DFT results

Calculations on Ge on Ga's site next to a vacancy of N in wurtzite GaN (P63mc) (charge 0, atom: N with 3 Ga at 1.93 to 1.96 Å and 1 Ge at 1.98 Å, 2.0 Å from the defect) with HSE06 ΔSCF on r²SCAN geometries (remark: such values missed their lab check) yield a N 1s core-level shift (CLS) referenced to the ideal bulk crystal of -0.16 eV.
With r²SCAN ΔSCF on HSE06 geometries, we obtain for an N atom (bonded to 1 H at 1.01 Å and 3 Ga at 1.96 to 1.97 Å; bonded to the added H; 1.3 Å into the GaN from the interface at the N face (000-1) of GaN) at interstitial H (charge +1; 2.3 Å into the GaN from the interface at the N face (000-1) of GaN) in a stack of GaN(0001) with an overlayer of Al2O3 (remark: atoms' shifts narrowly missed their lab check; one small model of the interface; the glass has partly ordered) a N 1s core-level shift relative to the mean binding energy inside defect-free GaN of 0.91 eV.
With LAK ΔSCF on r²SCAN geometries, we obtain for an N atom (bonded to 5 Ti at 2.01 to 2.40 Å and 1 La at 3.01 Å; bonded to the added La; in the electrode's outer plane) at La on Zr's site (2.8 Å into the monoclinic ZrO2(010) from the electrode's outer plane) in a stack of TiN(001)/monoclinic ZrO2(010)/TiN(001) capacitor with excess oxygen (5.5 atoms/nm²) (remark: atoms' shifts narrowly missed their lab check; one small model of the interface; includes a wider rearrangement of the stack) a N 1s chemical shift relative to the same atom in the absence of the defect of 0.01 eV.
With PBEsol ΔSCF on r²SCAN+rVV10 geometries, we obtain for an N atom (in C12H33N4Ti; bonded to 2 C and Ti; N-C 1.45 to 1.46 Å, N-Ti 1.90 Å; one of 2 alike) of reacted Ti(NEtMe)4 (turned into C12H33N4Ti (with H from the slab, on O)) on α-cristobalite SiO2(101) slab with single (Q3) silanols at a coverage of 4.9 nm⁻² (surface coverage 0.61 nm⁻²) (remark: not checked against measurements; other products may be lower) a core-level N 1s binding-energy shift (relative to N bonded to 2 C and Ti in gaseous Ti(NEtMe)4) of 0.29 eV.
Calculations on an N atom (bonded to 2 C and Si, and to Zr of the surface; one of 2 alike) of intact adsorbed SiMe2(NMe2)2 on bare monoclinic-phase ZrO2 (-111) substrate (surface coverage 0.75 nm⁻²) with HSE06 ΔSCF on r²SCAN+rVV10 geometries (remark: not checked against measurements) yield a N 1s photoemission peak shift on the binding-energy scale, taking N coordinated to 2 C and one Si in vapor-phase SiMe2(NMe2)2 as zero of 0.88 eV.
With HSE06 ΔSCF, we obtain for an N atom (bonded to 2 Si at 1.60 to 1.62 Å with an angle of 144°; 2.8 Å from the defect's centre; 3.5 Å into the amorphous Si3N4 from the interface at the Ga face (0001) of GaN) at an N vacancy (charge -1; 5.1 Å into the amorphous Si3N4 from the interface at the Ga face (0001) of GaN) in a stack of Si3N4 on the polar faces of GaN (remark: atoms' shifts narrowly missed their lab check; one small model of the interface; includes a wider rearrangement of the stack; includes this model's interface dipole) a N 1s core-level shift relative to the mean binding energy inside defect-free GaN of -2.50 eV.
Calculations on an N atom (in H3N2; bonded to 2 H and N, and to Mo of the surface) of the adsorbed product of the step N2H4 → NHNH2* + H* (N2H4 dissociates at a bond to H) on Mo(110), with half a layer of O in threefold hollows (2×1) (coverage 0.89 per nm²) with PBEsol ΔSCF on r²SCAN+rVV10 geometries (remark: not checked against measurements; the product may have lower forms) yield a binding-energy shift ΔEB of the N 1s level from that of N bound to 2 H and one N in gaseous N2H4 after addition of the adsorbate-free surface's work function φ of -0.18 eV.
Calculations on an N atom (bonded to H and 2 C) of intact adsorbed imidazole on Ru(0001), with a quarter layer of O in hcp hollows (2×2) (coverage 0.99 per nm²) with RPBE ΔSCF on r²SCAN+rVV10 geometries (remark: not checked against measurements; the hole is probably overscreened in this small cell) yield a core-level N 1s binding-energy shift (relative to N bonded to H and 2 C in gaseous imidazole, after adding the adsorbate-free surface's work function) of -0.36 eV.
Calculations on interstitial N in monoclinic HfO2 (P21/c) (charge -1, on the O site with 3 Hf at 2.04 to 2.14 Å, atom: N with 1 O at 1.51 Å and 3 Hf at 2.09 to 2.15 Å, part of the defect) with PBEsol ΔSCF on r²SCAN geometries (remark: such values missed their lab check) yield a N 1s XPS chemical shift vs. N on the O site (q = -1) of 1.98 eV.
With HSE06 ΔSCF on r²SCAN+rVV10 geometries, we obtain for an N atom (in C3H8N; bonded to 2 C, and to Si of the surface) of the adsorbed product of the step Hf(NEtMe)4 → Hf(NEtMe)3* + NEtMe* on bare Si(100) in the p(2×2) buckled-dimer reconstruction (surface coverage 0.85 nm⁻²) (remark: not checked against measurements; the product may have lower forms) a change in N 1s binding energy from its value for N bonded to 2 C and one Hf in tetrakis(ethylmethylamido)hafnium(IV) vapour of 0.16 eV.
Calculations on an N atom (bonded to 2 H and C, and to Ga of the surface; donating an H bond to O) of intact adsorbed aniline on amorphous InGaZnO4 bearing 6.9 OH groups per square nanometer (surface coverage 0.86 nm⁻²) with HSE06 ΔSCF on r²SCAN+rVV10 geometries (remark: not checked against measurements; one small patch, and a learned potential made the glass; the surface is metastable, as it has a lower form) yield a N 1s binding energy minus that of N bonded to 2 H and C in gas-phase aniline of -0.14 eV.
With PBEsol ΔSCF on r²SCAN geometries, we obtain for a N-vacancy complex (V(Ge)–N(Ge)) in diamond-cubic Ge (#227) (at the measured lattice, charge -3, atom: N with 3 Ge at 1.95 to 1.96 Å, part of the defect) (remark: such values missed their lab check; one k-point can split like atoms by about 0.3 eV; less sure, as charge may have moved towards the hole) a N 1s XPS chemical shift vs. N on the Ge site (q = -1) of -0.06 eV.
With HSE06 ΔSCF on r²SCAN+rVV10 geometries, we obtain for an N atom (in C6H18HfN3; bonded to 2 C and Hf, and to Ga of the surface) of the adsorbed product of the step O-H* + Hf(NMe2)4 → O-Hf(NMe2)3* + HNMe2 on hydroxylated β-Ga2O3(010) surface with 5.8 terminal and 5.8 bridging OH groups per nm² (surface coverage 0.73 nm⁻²) (remark: not checked against measurements; the product may have lower forms) a N 1s ΔBE (ref.: N bound to 2 C and 1 Hf in gaseous Hf[N(CH3)2]4) of -0.24 eV.
With r²SCAN ΔSCF, we obtain for P at the Al position (P(Al)) in wurtzite AlN (charge +2, atom: N with 1 P at 1.69 Å and 3 Al at 2.01 Å, 1.7 Å from the defect) (remark: such values missed their lab check) a N 1s core-level shift (CLS) referenced to the ideal bulk crystal of 2.47 eV, an initial-state contribution to the N 1s core-level shift relative to the perfect crystal of 2.56 eV and a final-state contribution to the N 1s core-level shift relative to the perfect crystal of -0.09 eV.
With HSE06 ΔSCF, we obtain for an N atom (bonded to 1 Si at 1.80 Å, 1 Al at 1.90 Å and 2 Ga at 1.95 to 1.98 Å; 0.7 Å into the Al0.25Ga0.75N from the interface at the N face (000-1) of Al0.25Ga0.75N) in a stack of SiO2/Al0.25Ga0.75N stack with interfaces on the polar Al0.25Ga0.75N faces (remark: atoms' shifts narrowly missed their lab check; one small model of the interface) a N 1s binding energy shift relative to the average inside the Al0.25Ga0.75N layer of 0.47 eV.
Calculations on an N atom (bonded to 2 C and Si) of intact adsorbed SiH2(NMe2)2 on bare NiAl(110) surface (surface coverage 1.08 nm⁻²) with RPBE ΔSCF on r²SCAN+rVV10 geometries (remark: not checked against measurements; the hole is probably overscreened in this small cell) yield a core-level N 1s binding-energy shift (relative to N bonded to 2 C and Si in gaseous SiH2(NMe2)2, after adding the adsorbate-free surface's work function) of -0.45 eV.